Formula, Space group, System, Method, Remark, Result, lab value
LaYPd6, P4/mmm, (211) surface, r2SCAN meta-GGA, -, surface energy per unit area 1.50 J/m^2, -
LiAlSi2N4, Pbca, -, HSE06 hybrid DFT, -, calculated Eg 4.98 eV, -
TiTaRu2IrGeSi, Cc, -, r2SCAN meta-GGA, -, average volume per atom 15.3 A^3/atom, -
CaCu2Te2, P-3m1, -, r²SCAN+rVV10, -, formation enthalpy -0.72 eV atom⁻¹, -
Sc6V7W2N5, P4/nmm, -, r2SCAN meta-GGA, -, magnetization M 0.00 Bohr magnetons per atom, -
MnPdGe, P-62m, -, r2SCAN meta-GGA, -, formation enthalpy -0.39 eV atom⁻¹, -
RbGeBr3 (rubidium germanium bromide), R3c, "(11-20) surface, against: TiO2", r²SCAN+rVV10, a learned potential puts a cut that couldn't be used 0.07 J/m² lower, semilocal ionisation potential IP = E_vac − EV 4.85 eV; EA (semi-local DFT) 3.65 eV, -
Mg3Pd20Si6, Fm-3m, -, r2SCAN meta-GGA, -, G 48 GPa; Young modulus 130 GPa, -
Mo6CTe8, R-3, -, r2SCAN meta-GGA, -, magnetization M 0.00 Bohr magnetons per atom, -
CuGe2As3, Cc, (001) surface, r2SCAN meta-GGA, "on the As side of (001), next to As", "Ea(H2(g) dissociative adsorption, r2SCAN) 0.45 eV; adsorption energy ΔE_ads of H2 dissociated into neighboring fragments, calculated with r2SCAN -1.03 eV; energy of the H2 dissociation transition state with the r2SCAN functional 0.45 eV", -
Mn2FeCo3Si2, Pn-3m, -, r2SCAN meta-GGA, -, incompressibility 240 GPa, -
CuMgSe4O10, P-1, -, r²SCAN+U+rVV10, -, largest local moment 0.68 μB; saturation magnetization 0.00 T; ferromagnetic stabilization energy relative to the lowest competing magnetic order -2 meV per magnetic atom, -
TaVO5, Pnma, start: r²SCAN, G₀W₀@r²SCAN, -, minimum over k of Ec(k) − Ev(k) in r2SCAN-based G0W0 4.36 eV; difference between the direct and fundamental band gaps (G0W0 from r2SCAN) 0.09 eV, -
Fe3Pd5Al, C2, -, r2SCAN meta-GGA, -, calculated Eg 0.00 eV, -
MgFeIr2 (110) surface, Fm-3m, -, r2SCAN meta-GGA, -, WF 4.56 eV, -
PdSc4Ge3O14, R-3m, -, r2SCAN meta-GGA, -, G 130 GPa; Young modulus 329 GPa, -
CoV(BO3)2, R-3, -, r2SCAN meta-GGA, -, magnetization M 0.20 Bohr magnetons per atom, -
KPt2In2, I4/mmm, -, r²SCAN+rVV10, -, formation enthalpy -0.32 eV atom⁻¹, -
NaAlSe2 (110) surface, I4/mcm, -, r2SCAN meta-GGA, -, ionization potential 4.41 eV, -
ScHf3C4 (01-18) surface, R-3m, -, r2SCAN meta-GGA, -, WF 4.48 eV, -
RbGa3O5, Pmma, -, HSE06 hybrid DFT, -, calculated Eg 3.98 eV, -
AgCu2TaTe4, P-42m, -, r²SCAN+rVV10, -, formation enthalpy -0.27 eV atom⁻¹, -
In31Bi29O, Cm, -, r2SCAN meta-GGA, -, mass density 8.38 g cm⁻³; ΔE vs. competing phases 78 meV per atom; energy of cohesion 2.41 eV atom⁻¹; DOS(EF) 0.24 per eV per atom, -
ZnTe, Pnnm, -, r²SCAN+rVV10, -, mass density 5.61 g cm⁻³; energy of cohesion 2.55 eV atom⁻¹, "ZnTe (F-43m): density 5.7 g/cm³ (300 K), cohesive energy 2.28 eV per atom (printed per chemical bond, four bonds per atom pair)"
Ta8SbS, P4mm, -, r2SCAN meta-GGA, -, average volume per atom 18.4 A^3/atom, -
ScFe4P2 (110) surface, P42/mnm, -, r2SCAN meta-GGA, -, surface energy per unit area 1.76 J/m^2, -
tetragonal sodium thioantimonate, P-421c, -, r2SCAN meta-GGA, -, G 9 GPa; Young modulus 25 GPa, -
Hf10Ta6C15, Im-3m, -, DFT (PBEsol), -, average volume per atom 12.0 A^3/atom, -
Sr7In, Cmcm, -, r2SCAN meta-GGA, -, average volume per atom 50.6 A^3/atom, -
La47MgNi15O, Cm, -, r2SCAN meta-GGA, -, formation enthalpy -0.23 eV atom⁻¹, -
Sr9Bi2Te6, Cmc21, -, r²SCAN+rVV10, -, formation enthalpy -1.73 eV atom⁻¹, -
Sr7Ag24CuF48, Pm, -, r2SCAN meta-GGA, -, average volume per atom 16.1 A^3/atom, -